According to r2SCAN+rVV10, a (11$\bar{2}$0) slab of Hf2 N4 Ti1 Zr1 (R$\bar{3}$m) (7.9 Å film) has a density of states within about 0.2 eV of the Fermi level of 0.504 states/eV per atom.
According to r2SCAN, the (100) surface of LaVNiP2 (I-4m2) (5.7 Å film) has a density of states within about 0.2 eV of the Fermi level of 0.500 states/eV per atom, a spin polarisation near the Fermi level of 25.53 % and a largest spin moment on one atom of 1.978 μB.
According to r2SCAN, a (110) slab of Ca1 Nb1 Rh2 (P4/mmm) (8.9 Å film) has a density of states within about 0.2 eV of the Fermi level of 0.753 states/eV per atom.
At the HISS level, a slab cut parallel to the (110) plane of Ag2 Hf1 Zr1 (about 7 Å thick, with Lu for the outermost Zr) shows a density of states within about 0.2 eV of the Fermi level of 0.658 states/eV per atom.
At the r2SCAN level, a sheet of NbTe2 (P-6m2) (3 layers) shows a density of states within about 0.2 eV of the Fermi level of 0.940 states/eV per atom.
According to PBEsol, a slab cut parallel to the (001) plane of Ni1 Si2 Y2 (about 9 Å thick (on the ordered crystal's own axes), with Lu for the outermost Y) has a density of states within about 0.2 eV of the Fermi level of 0.506 states/eV per atom.
According to r2SCAN, a (100) slab of Hf1 O4 W1 (P4/nmm) (7.1 Å film) (remark: doubtful: the cells may differ in a second way, such as a distortion that only some of them made, so their differences needn't come from the stated change) has a density of states within about 0.2 eV of the Fermi level of 0.231 states/eV per atom.
According to HSE06, the (110) surface of NbRu5Si4 (P4/mmm) (4.1 Å film) has a density of states within about 0.2 eV of the Fermi level of 0.507 states/eV per atom.
According to r2SCAN, a slab cut parallel to the (100) plane of Ca1 Ir1 P1 (about 8 Å thick (on the ordered crystal's own axes), with La for the outermost Ca) has a density of states within about 0.2 eV of the Fermi level of 0.564 states/eV per atom.
At the SCAN+rVV10 level, the (11-20) surface of Pd2NiSb6 (P-31m) (13.2 Å film) shows a density of states within about 0.2 eV of the Fermi level of 0.404 states/eV per atom.
According to r2SCAN+D3(BJ)-ATM, the (100) surface of Hf2TiGa2 (P4/mbm) (10.4 Å film) has a density of states within about 0.2 eV of the Fermi level of 0.589 states/eV per atom, a spin polarisation near the Fermi level of 17.24 % and a largest spin moment on one atom of 1.270 μB.
At the BEEF-vdW level, a (100) slab of Fe2 Ir1 (C2/m) (4.2 Å film) shows a density of states within about 0.2 eV of the Fermi level of 1.250 states/eV per atom, a spin polarisation near the Fermi level of -29.61 % and a largest spin moment on one atom of 2.982 μB.
According to PBEsol, a (110) slab of Cu4 Ni1 Pt5 (P4/mmm) (5.8 Å film) (remark: doubtful) has a density of states within about 0.2 eV of the Fermi level of 1.225 states/eV per atom.
According to PBEsol, a (10$\bar{1}$0) slab of As2 Ca6 Ni1 (P$\bar{6}$2m) (20.4 Å film) has a density of states within about 0.2 eV of the Fermi level of 0.547 states/eV per atom.
According to rev-vdW-DF2, a (100) slab of Ca1 In7 Pd2 (I4/mmm) (4.6 Å film) has a density of states within about 0.2 eV of the Fermi level of 0.717 states/eV per atom.
At the PBEsol level, a (110) slab of B19 WIr (Pmma) (3.5 Å film) shows a density of states within about 0.2 eV of the Fermi level of 0.879 states/eV per atom.
According to PBEsol, B2 Fe5 (Cmmm) has a density of states within about 0.2 eV of the Fermi level of 0.640 states/eV per atom, a spin polarisation near the Fermi level of -7.72 %, a shear modulus (Hill average) of 136.4 GPa, a Young's modulus (Hill average) of 343.4 GPa, a largest spin moment on one atom of 2.380 μB and a Poisson's ratio (Hill average) of 0.259.
According to r2SCAN, a slab cut parallel to the (110) plane of Cu1 Pd8 (about 12 Å thick ({100} on the underlying cubic axes), with Au for the outermost Pd) has a density of states within about 0.2 eV of the Fermi level of 1.014 states/eV per atom.
According to HSE06, Co1 Pt5 (P4/mmm) has a density of states within about 0.2 eV of the Fermi level of 0.482 states/eV per atom, a spin polarisation near the Fermi level of -34.94 % and a largest spin moment on one atom of 2.357 μB.
According to PBEsol, a (101) slab of Ni1 Pd5 (P4/mmm) (5.3 Å film) has a density of states within about 0.2 eV of the Fermi level of 1.929 states/eV per atom, a spin polarisation near the Fermi level of -44.52 % and a largest spin moment on one atom of 0.992 μB.
According to r2SCAN, the (11-20) surface of Ti3TaGa2C2 (P3m1) (4.6 Å film) has a density of states within about 0.2 eV of the Fermi level of 0.657 states/eV per atom.
At the r2SCAN level, a slab cut parallel to the (110) plane of Al3 Rh2 Ti1 (about 8 Å thick (on the ordered crystal's own axes), with Ru for the outermost Al) shows a density of states within about 0.2 eV of the Fermi level of 0.723 states/eV per atom and a spin polarisation near the Fermi level of -24.11 %.
According to PBEsol, a (010) slab of O8 Ti3 W1 (Immm) (9.8 Å film) has a density of states within about 0.2 eV of the Fermi level of 0.396 states/eV per atom, a spin polarisation near the Fermi level of 17.38 % and a largest spin moment on one atom of 0.510 μB.
At the LDA level, O1 Sc3 (P6$_{3}$22) shows a density of states within about 0.2 eV of the Fermi level of 1.461 states/eV per atom.
According to r2SCAN, a (001) slab of Ba1 In1 Pd1 (C2/m) (5.7 Å film) (remark: doubtful) has a density of states within about 0.2 eV of the Fermi level of 0.669 states/eV per atom.
At the r2SCAN level, a (100) slab of Mg1 Pd1 Si2 Sr1 (I$\bar{4}$m2) (6.3 Å film) shows a density of states within about 0.2 eV of the Fermi level of 0.377 states/eV per atom.
According to r2SCAN+SOC, a (111) slab of Cu1 Sn2 (Fm$\bar{3}$m) (11.1 Å film) (remark: doubtful) has a density of states within about 0.2 eV of the Fermi level of 0.471 states/eV per atom.
At the r2SCAN level, a (11$\bar{2}$0) slab of Cu1 Ru1 (P$\bar{6}$m2) (6.5 Å film) shows a density of states within about 0.2 eV of the Fermi level of 0.909 states/eV per atom.
At the r2SCAN+rVV10 level, a (101) slab of Mn5 Nb1 V4 (P4/mmm) (8.5 Å film) shows a density of states within about 0.2 eV of the Fermi level of 0.740 states/eV per atom.
At the HSE06 level, Au1 Mg3 Pd2 Y3 (P$\bar{6}$2m) shows a density of states within about 0.2 eV of the Fermi level of 0.698 states/eV per atom.
At the HSE06 level, a (001) slab of P1 Rh1 Ta1 (Pnma) (14.3 Å film) shows a density of states within about 0.2 eV of the Fermi level of 0.523 states/eV per atom.
At the r2SCAN level, a (100) slab of Ta$_{2}$Si (ditantalum silicide) (I4/mcm) (9.2 Å film) shows a density of states within about 0.2 eV of the Fermi level of 0.783 states/eV per atom.